Simulation summary

| Crystal | Symmetry | System | Functional | Density of electronic states g(E) within roughly 0.2 eV on either side of the Fermi level [states/eV per atom] | Mean Fermi velocity ⟨v_F⟩ [10⁵ m/s] | σ_uniaxial (tensile > 0) [GPa] |
|---|---|---|---|---|---|---|
| InBi | Immm | -0.5% uniaxial strain along [100] | PBEsol | 0.445 | 11.59 | -0.501 |